Calculated properties

Within HSE06, a (100)-oriented surface of AlTa4Ge (I422, #97) (slab thickness = 9.4 Å) is found to have a density of states within about 0.2 eV of the Fermi energy of 0.513 states/eV per atom.